Calculated properties

Q: What does r2SCAN meta-GGA give for Os2EuP2 (I4/mmm)?
A: The magnetic moment per atom is 1.37 μ_B/atom.

Q: What does r2SCAN+U give for Mo4Lu2O15 (P21/c)?
A: The ρ is 5.00 g/cm³ and the decomposition energy (negative if stable) is -1 meV/atom.